First-principles data

compound	symmetry	functional	net spin moment [μB per atom]
NaCaTiCl₆	C2/c, monoclinic	r2SCAN+U+rVV10	0.11
La₃Mn₂Si₂N₃	I4/mmm, tetragonal	r²SCAN	0.00
V₂Pd₅Au₅	P1̄, triclinic	r²SCAN	0.00
Ni₂Pd₉Bi	P4/mmm, tetragonal	r²SCAN	0.33